DFT results

With r2SCAN meta-GGA, we obtain for interstitial carbon near the 4H-SiC(11-20)/SiO₂ interface (0.7 Å into the amorphous SiO2 from interface 2, bonded to 1 C + 1 O at charge +2, bonded to 1 C + 1 O + 1 Si at charge -2, Fermi level at the VBM of 4H-SiC, against graphite) (remark: one site in one model; not checked against measurements) a formation energy (charge +2) of 0.16 eV, a formation energy (charge +1) of 1.39 eV, a formation energy (charge 0) of 1.43 eV and a formation energy (charge -1) of 4.05 eV.
Calculations on Rh(CH₂CHCH₂)(CO)/Rh(100) with rev-vdW-DF2 (remark: this method missed its lab check) yield a formation energy (against Rh(s), CH4(g), H2O(g) and H2(g)) of 3.07 eV.
Calculations on interstitial N₂ in amorphous In-Zn-O (In:Zn = 1:3) (at a site beside a void where it rests at charge 0 as an N2 molecule, with N bonded to In at 2.47 Å, and N bonded to Zn at 2.18 Å, Fermi level at the conduction band minimum, against N2 gas) with r2SCAN meta-GGA (remark: a learned potential made the glass; not checked against measurements; without dispersion; one site in one model; includes a lasting rearrangement of the glass) yield a formation energy (charge 0) of 1.28 eV.
With optB88-vdW//rev-vdW-DF2, we obtain for HCOO adsorbed on Ru(0001) precovered with 1.3 dmpd per nm² (1.59 nm² cell, dmpd: 2,4-dimethylpentadienyl) (remark: the same calculation in rev-vdW-DF2 missed its lab check on clean surfaces) a formation energy (against H2O(g), CH4(g) and H2(g)) of 0.43 eV.
Calculations on Co/Si-terminated CoSi₂(110) with adsorbed CH₃CH(CH₃)NCC with rev-vdW-DF2 (remark: this method missed its lab check) yield a formation energy (against CH4(g), NH3(g) and H2(g)) of 5.17 eV.
With r2SCAN meta-GGA, we obtain for V_Si near the Si₂N₂O/Si(001) interface (0.9 Å into the Si from interface 2, at a site bonded to 1 N + 1 O + 2 Si, Fermi level at the VBM of Si, against Si) (remark: one site in one model; its rebonding leaves an atom further out short of a bond; not checked against measurements) a formation energy (charge +2) of 3.09 eV.
With HISS, we obtain for Zn_Al near the a-Al₂O₃/a-In₃GaZn₂O₈ interface (5.2 Å into the amorphous Al2O3 from interface 1, at a site bonded to 5 O, Fermi level at the VBM of amorphous In3GaZn2O8, against hcp Zn and fcc Al) (remark: one site in one model; a hybrid's energy for a metal is a doubtful reference; not checked against measurements) a formation energy (charge 0) of 6.71 eV and a formation energy (charge -1) of 7.84 eV.
Calculations on P on In's site near the interface of Al2O3 on In-terminated InP(001) (0.9 Å into the InP from interface 1, the upper cation-terminated (001) face of InP against Al2O3, at a site bonded to 2 O + 2 P, Fermi level at the VBM of InP, against black P and tetragonal In) with HISS (remark: one site in one model; includes a wider rearrangement of the stack; a hybrid's energy for a metal is a doubtful reference; not checked against measurements) yield a formation energy (charge 0) of 0.85 eV and a formation energy (charge -2) of 4.88 eV.
With r2SCAN meta-GGA, we obtain for Zr on Si's site near the interface of Hf0.5Zr0.5O2/SiO2 on Si(001) (2.5 Å into the amorphous SiO2 from interface 4, the lower (001) face of Si against SiO2, at a site bonded to 4 O, Fermi level at the VBM of Si, against hcp Zr and Si) (remark: one site in one model; not checked against measurements) a formation energy (charge 0) of -1.31 eV.
With HSE06 hybrid DFT, we obtain for interstitial O near the interface of HfO2 on Si(001) (0.5 Å into the Si from interface 2, the lower (001) face of Si against HfO2, bonded to 2 Si at charge 0, Fermi level at the VBM of Si, against O2 molecules) (remark: one site in one model; not checked against measurements) a formation energy (charge 0) of -3.93 eV.
With rev-vdW-DF2, we obtain for adsorbed Al(CH₃)₂ on IrAl(110) (mixed Al/Ir termination, F precoverage 9.8 nm⁻²) (1.02 nm² cell) (remark: this method missed its lab check on clean surfaces; the surface itself rearranges; an adsorbed state may be short-lived; the layer has a lower arrangement that the search missed; the search may have missed a lower arrangement of the layer; may include a further rebuilding of the surface) a formation energy (against Al(s), CH4(g) and H2(g)) of -1.51 eV.
With optB88-vdW//rev-vdW-DF2, we obtain for Zr(CH3O)(MeCp)(CH3) adsorbed on Al-terminated D023-ZrAl3(110) (remark: the same calculation in rev-vdW-DF2 missed its lab check) a formation energy (against Zr(s), CH4(g), H2O(g) and H2(g)) of 3.66 eV.
With HISS, we obtain for an O vacancy near the interface of amorphous SiO₂ on single-layer MoS₂ (6.5 Å into the amorphous SiO2 from interface 2, at a site bonded to 2 Si, Fermi level at the VBM of monolayer MoS2, against O2 molecules) (remark: one site in one model; a nearby site is lower; a lower state of another sort isn't counted; not converged with the cell's size; not checked against measurements) a formation energy (charge +1) of 7.69 eV.
Calculations on V_O near the orthorhombic Hf₀.₅Zr₀.₅O₂(100)/amorphous Al₂O₃ interface (3.4 Å into the amorphous Al2O3 from interface 1, at a site bonded to 3 Al, Fermi level at the VBM of orthorhombic Hf0.5Zr0.5O2, against O2 molecules) with HSE06 hybrid DFT (remark: one site in one model; not checked against measurements) yield a formation energy (charge +1) of 2.01 eV and a formation energy (charge 0) of 5.93 eV.
With r2SCAN+rVV10//rev-vdW-DF2, we obtain for Ni(CH3C(CH2)CH3)Cl adsorbed on Al-terminated NiAl(100) (remark: the same calculation in rev-vdW-DF2 missed its lab check; a bond is so stretched that an adsorbate may be little more than its pieces) a formation energy (against Ni(s), CH4(g), HCl(g) and H2(g)) of -0.07 eV.
Calculations on interstitial O in amorphous In-Ga-Zn oxide (In:Ga:Zn = 4:2:3) (at a site where it rests at charge 0 as a peroxide ion, with O bonded to Ga at 1.96 Å, Zn at 2.07 Å, and O bonded to Zn at 2.19 Å, In at 2.29 Å, In at 2.37 Å, Fermi level at the conduction band minimum, against ½O2) with HSE06 (relaxed in HSE06) (remark: a learned potential made the glass; not checked against measurements, and a related check on crystals missed; one site in one model) yield a formation energy (charge -2) of -0.18 eV.
Calculations on Ga substituting for Si near the SiO₂/GaN interfaces on both polar faces (5.9 Å into the amorphous SiO2 from interface 1, the Ga face, (0001), of GaN against SiO2, at a site bonded to 4 O, Fermi level at the VBM of GaN, against α-Ga and Si) with HSE06 hybrid DFT (remark: one site in one model; a hybrid's energy for a metal is a doubtful reference; not checked against measurements) yield a formation energy (charge 0) of 5.95 eV and a formation energy (charge -1) of 6.22 eV.
Calculations on Ta on Al₃Ta(110), Al-terminated and precovered with 17.2 Al adatoms/nm² (1.4 nm² cell) with rev-vdW-DF2 (remark: this method missed its lab check on clean surfaces; the surface itself rearranges; an adsorbed state may be short-lived) yield a formation energy (against Ta(s)) of 2.19 eV and a change in adsorption energy from the clean surface (positive if weaker) of 0.00 eV.
With RPBE//rev-vdW-DF2, we obtain for OOH on Ir(111) in the presence of preadsorbed Cp (1.9 × 10¹⁴ cm⁻²) (1.61 nm² cell) (remark: the same calculation in rev-vdW-DF2 missed its lab check on clean surfaces; an adsorbed state may be short-lived; the layer has a lower arrangement that the search missed) a formation energy (against H2O(g) and H2(g)) of 3.69 eV.
Calculations on an O vacancy near the interface of HfSiO4 on Si(001) (0.7 Å into the amorphous HfSiO4 from interface 2, the lower (001) face of Si against HfSiO4, at a site bonded to 2 Hf + 1 Si, Fermi level at the VBM of Si, against O2 molecules) with r2SCAN meta-GGA (remark: one site in one model; not checked against measurements) yield a formation energy (charge +1) of 5.73 eV and a formation energy (charge 0) of 5.34 eV.
With rev-vdW-DF2, we obtain for Zr(CH3O)(MeCp)2(CH2) adsorbed on Si-terminated ZrSi2(021) (axes c < a < b) (remark: this method missed its lab check) a formation energy (against Zr(s), CH4(g), H2O(g) and H2(g)) of 9.49 eV.
Calculations on interstitial O near the interface of monoclinic HfO2(001) on amorphous SiO2 (0.3 Å into the monoclinic HfO2 from interface 2, bonded to 2 O at charge +2, bonded to 2 Hf + 1 Si at charge -2, Fermi level at the VBM of monoclinic HfO2, against O2 molecules) with HISS (remark: one site in one model; the defect moves or rebonds away from this site; its depth differs with its charge; not checked against measurements) yield a formation energy (charge +1) of -1.56 eV.
Calculations on H adatom on Mo(321) precovered with 1.8 ethylbenzene molecules per nm² (1.67 nm² cell, PhEt: ethylbenzene) with r2SCAN+rVV10//rev-vdW-DF2 (remark: the same calculation in rev-vdW-DF2 missed its lab check on clean surfaces) yield a formation energy (against H2(g)) of -0.87 eV.
Calculations on O-vacancy defect near the interface of an amorphous La₂O₃ film on amorphous HfO₂ (5.2 Å into the amorphous HfO2 from interface 2, at a site bonded to 3 Hf, Fermi level at the VBM of amorphous La2O3, against O2 molecules) with r2SCAN meta-GGA (remark: one site in one model; not converged with the cell's size; not checked against measurements) yield a formation energy (charge 0) of 6.55 eV.
With HISS, we obtain for a near-interfacial O_i defect in a heterostructure of a-Al₂O₃ on bixbyite In₂O₃(001) (7.5 Å into the bixbyite In2O3 from interface 1, bonded to 1 In + 2 O at charge +2, bonded to 4 In at charge -2, Fermi level at the VBM of bixbyite In2O3, against O2 molecules) (remark: one site in one model; not converged with the cell's size; not checked against measurements) a formation energy (charge +2) of -1.36 eV.
With HSE06 hybrid DFT, we obtain for aluminum vacancy near the interface of (0001)-oriented Al₀.₂₅Ga₀.₇₅N with Al₂O₃ (4.1 Å into the Al0.25Ga0.75N from interface 2, the N face, (000-1), of Al0.25Ga0.75N against Al2O3, at a site bonded to 4 N, Fermi level at the VBM of Al0.25Ga0.75N, against fcc Al) (remark: one site in one model; a broken-symmetry spin state; a hybrid's energy for a metal is a doubtful reference; not checked against measurements) a formation energy (charge +1) of 8.79 eV.
With HSE06 hybrid DFT, we obtain for an O vacancy in amorphous In-Mg oxide (In:Mg = 5:1) (mean over 3 sites with 2 In + 2 Mg around the O site, Fermi level at the conduction band minimum, against ½O2) (remark: a learned potential made the glass; not checked against measurements) a formation energy (charge +2) of 2.00 eV.
Calculations on O interstitial in low-density amorphous InGaZnO₄ (4.75 g/cm³) (at a site where it rests at charge 0 as a peroxide ion, with O bonded to Ga at 1.91 Å, Zn at 2.03 Å, and O bonded to Ga at 1.89 Å, Zn at 2.20 Å, Fermi level at the conduction band minimum, against ½O2) with HISS (remark: a learned potential made the glass; not checked against measurements, and a related check on crystals missed; one site in one model; a lower form exists) yield a formation energy (charge 0) of 0.91 eV.
With HISS, we obtain for an O vacancy near the amorphous SiO₂/β-Ga₂O₃(-201) interface (3.0 Å into the amorphous SiO2 from interface 1, at a site bonded to 2 Si, Fermi level at the VBM of β-Ga2O3, against O2 molecules) (remark: one site in one model; not checked against measurements) a formation energy (charge +1) of 3.60 eV and a formation energy (charge 0) of 5.80 eV.
With r2SCAN meta-GGA, we obtain for H interstitial (H_i) near the interface, o-HfO₂(100) on a-Al₂O₃ (6.3 Å into the orthorhombic HfO2 from interface 2, bonded to 1 O at charge +1, bonded to 2 Hf at charge -1, Fermi level at the VBM of orthorhombic HfO2, against H2 molecules) (remark: one site in one model; the H stays a proton, with its electrons on the stack's own atoms; not checked against measurements) a formation energy (charge 0) of 2.78 eV.
With optB88-vdW//rev-vdW-DF2, we obtain for Mo(NH₂)(CO)₄ adsorbed on the Mo/N-terminated (001) surface of β-Mo₂N (remark: the same calculation in rev-vdW-DF2 missed its lab check; a ligand is bound by another atom than usual) a formation energy (against Mo(s), CH4(g), H2O(g), NH3(g) and H2(g)) of 2.91 eV.
Calculations on Al(CH3)2 adsorbed on Al-terminated RuAl(100) precovered with 2.5 Me-amd per nm² (1.61 nm² cell, Me-amd: N,N'-dimethylacetamidinate) with optB88-vdW//rev-vdW-DF2 (remark: the same calculation in rev-vdW-DF2 missed its lab check on clean surfaces) yield a formation energy (against Al(s), CH4(g) and H2(g)) of 0.86 eV.